PBE0-1/3 gives Ba2SiSSe3 [P21/m] a theoretical widest gap in the density of states around E_F of 4.726 eV and a theoretical E_gap (HOMO-LUMO) of 4.726 eV.